Simulation summary

| Crystal | Case | Theory | Remark | Result |
|---|---|---|---|---|
| amorphous multicomponent oxide with In, Ga and Zn cations in a mole ratio of 3:1:1 | O atom (bonded to 3 In and 1 Zn at 1.95 to 2.45 Å), quenched structure 2, no defects | r²SCAN with semicore states | such values missed their lab check; a learned potential made the glass | ¹⁷O quadrupole coupling constant (C_Q) 1.68 MHz |
| wet-etch reaction in which aqueous HF₂⁻ breaks the Si-Si bond of silicon modeled as a SiH(OH)₂-SiH₃ cluster | 3 extra explicit H2O, [etchant] = 1 M, associative pathway | B3LYP-D4/C-PCM | this method missed its lab check | rise in G at 25 °C evaluated between the same two points as the ωB97M-V barrier 73.1 kJ mol⁻¹ |